Calculated properties

compound	symmetry	case	functional	remark	result
delta-TiN	-	-1% uniaxial strain along [001]	DFT-PBE	-	mean density of states in a window of roughly ±0.2 eV centred on E_F 0.420 states/eV per atom; average electron speed at the Fermi level 7.080 10⁵ m/s; energy difference ΔE with respect to the unstrained lattice 1.667 meV per atom; stress along the uniaxial loading direction (positive for tension) -5.461 GPa
orthorhombic MnCoNi2	#47	+1.5% uniaxial strain along [010], other dimensions held	DFT-PBE	-	mean density of states in a window of roughly ±0.2 eV centred on E_F 0.895 states/eV per atom; average electron speed at the Fermi level 2.760 10⁵ m/s; spin polarisation near the Fermi level -27.64 %; highest spin magnetic moment among all atomic sites 3.221 Bohr magnetons; energy difference ΔE with respect to the unstrained lattice 2.026 meV per atom; stress along the uniaxial loading direction (positive for tension) 3.817 GPa
tetragonal ordered CoGe0.4Si0.6	#123	+2.25% biaxial strain in the (001) plane	DFT-PBE	-	mean density of states in a window of roughly ±0.2 eV centred on E_F 0.778 states/eV per atom; spin polarisation near the Fermi level -26.44 %; highest spin magnetic moment among all atomic sites 0.623 Bohr magnetons
B2 TiRu	Pm-3m	+1.6% biaxial strain in the (110) plane, other dimensions held	DFT-PBEsol	-	mean density of states in a window of roughly ±0.2 eV centred on E_F 0.270 states/eV per atom; average electron speed at the Fermi level 6.356 10⁵ m/s; energy difference ΔE with respect to the unstrained lattice 11.61 meV per atom; average in-plane normal stress (+ tensile, − compressive) 7.862 GPa
monoclinic PdAuSn6Bi2	#5	on the lattice of NiAuSn6Bi2	DFT-PBEsol	-	mean density of states in a window of roughly ±0.2 eV centred on E_F 0.432 states/eV per atom
monoclinic CuAl3	#12	-	RPBE	-	mean density of states in a window of roughly ±0.2 eV centred on E_F 0.355 states/eV per atom
tetragonal HfRuMoN3	#107	at 16 GPa	revPBE	-	mean density of states in a window of roughly ±0.2 eV centred on E_F 0.639 states/eV per atom
orthorhombic ordered GaSb0.5PAs0.5	#44	-	PBE+D3(BJ)	-	mean density of states in a window of roughly ±0.2 eV centred on E_F 0.140 states/eV per atom
tetragonal Ag6ZnIn	#123	-	rSCAN	doubtful: the k-mesh, or the interpolation on it, may be too coarse	mean density of states in a window of roughly ±0.2 eV centred on E_F 0.284 states/eV per atom
NiSe	-	two-dimensional structure, +4% biaxial strain in its plane	DFT-PBE	-	mean density of states in a window of roughly ±0.2 eV centred on E_F 1.113 states/eV per atom
trigonal Ni2In3	#164	at 3 GPa	DFT-r2SCAN	-	mean density of states in a window of roughly ±0.2 eV centred on E_F 0.295 states/eV per atom
trigonal TaW2MoN4	#164	-1.6% biaxial strain in the (0001) plane	DFT-PBEsol	-	mean density of states in a window of roughly ±0.2 eV centred on E_F 0.404 states/eV per atom; energy difference ΔE with respect to the unstrained lattice 12.68 meV per atom; average in-plane normal stress (+ tensile, − compressive) -12.75 GPa
tetragonal WGeSi	#107	-	DFT-PBEsol	-	mean density of states in a window of roughly ±0.2 eV centred on E_F 0.162 states/eV per atom; average electron speed at the Fermi level 4.936 10⁵ m/s
Ti2AuCuSi4	P-4m2	at 10 GPa	DFT-PBE	-	mean density of states in a window of roughly ±0.2 eV centred on E_F 0.440 states/eV per atom
monoclinic Hf2WS3Te3	#8	-	DFT (LDA)	-	mean density of states in a window of roughly ±0.2 eV centred on E_F 0.553 states/eV per atom
rock-salt ScS	#225	-	DFT-r2SCAN	-	mean density of states in a window of roughly ±0.2 eV centred on E_F 0.515 states/eV per atom; average electron speed at the Fermi level 7.505 10⁵ m/s; isotropic shear modulus μ (Hill approximation) 60.97 GPa; polycrystalline Young's modulus (Hill) 153.7 GPa; elastic constant C11 256.7 GPa; elastic constant C12 32.01 GPa
monoclinic CoNiGeSi	#11	+2% biaxial strain in the (010) plane	DFT-r2SCAN	-	mean density of states in a window of roughly ±0.2 eV centred on E_F 0.347 states/eV per atom
hexagonal Ti3Co3GeSi2	#174	-	DFT (LDA)	-	mean density of states in a window of roughly ±0.2 eV centred on E_F 0.761 states/eV per atom
tetragonal FePtNi6	#123	-	LAK	-	mean density of states in a window of roughly ±0.2 eV centred on E_F 0.864 states/eV per atom; spin polarisation near the Fermi level -68.42 %; highest spin magnetic moment among all atomic sites 3.164 Bohr magnetons
tetragonal CaSnO2I2	#99	at 2 GPa	PBE+D3(BJ)	-	mean density of states in a window of roughly ±0.2 eV centred on E_F 0.360 states/eV per atom
SrSnBi2	I4/mmm	-	DFT-r2SCAN	-	mean density of states in a window of roughly ±0.2 eV centred on E_F 0.543 states/eV per atom
hexagonal Zr6CoAl2	#189	+4.5% uniaxial strain along [11-20]	DFT-PBEsol	doubtful: the k-mesh, or the interpolation on it, may be too coarse	mean density of states in a window of roughly ±0.2 eV centred on E_F 1.134 states/eV per atom
rhombohedral HfZrCN	#160	-3% biaxial strain in the (0001) plane	DFT-PBEsol	-	mean density of states in a window of roughly ±0.2 eV centred on E_F 0.242 states/eV per atom; average electron speed at the Fermi level 8.420 10⁵ m/s; energy difference ΔE with respect to the unstrained lattice 39.07 meV per atom; average in-plane normal stress (+ tensile, − compressive) -17.80 GPa
orthorhombic BaCd2S3	#65	-	PBE+D3	-	mean density of states in a window of roughly ±0.2 eV centred on E_F 0.066 states/eV per atom
Au3In4Sn2	P-3m1	-	r²SCAN+SOC	-	mean density of states in a window of roughly ±0.2 eV centred on E_F 0.313 states/eV per atom
LaRe3Si2	P6/mmm	+3% biaxial strain in the (0001) plane, other dimensions held	DFT-PBE	doubtful: the k-mesh, or the interpolation on it, may be too coarse	mean density of states in a window of roughly ±0.2 eV centred on E_F 0.830 states/eV per atom
trigonal RuNi	#156	-	r²SCAN+rVV10	-	mean density of states in a window of roughly ±0.2 eV centred on E_F 1.197 states/eV per atom
rhombohedral In2B3NAs4	#160	-	DFT-PBE	-	mean density of states in a window of roughly ±0.2 eV centred on E_F 0.210 states/eV per atom
hexagonal Ti2P4S	#187	-	PW91	-	mean density of states in a window of roughly ±0.2 eV centred on E_F 0.680 states/eV per atom
tetragonal MoOS	#129	-	optB88-vdW	-	mean density of states in a window of roughly ±0.2 eV centred on E_F 0.592 states/eV per atom
rhombohedral ordered ZrS1.5Se0.5	#160	on the lattice of Mo2S3Se	optB88-vdW	-	mean density of states in a window of roughly ±0.2 eV centred on E_F 0.596 states/eV per atom
hexagonal Hf3Cu4Ga2	#189	-	WC	-	mean density of states in a window of roughly ±0.2 eV centred on E_F 0.503 states/eV per atom